Crystal; Symmetry; Method; Calculated energy gap [eV]
SnPbTe2; P4/mmm; HSE; 0.35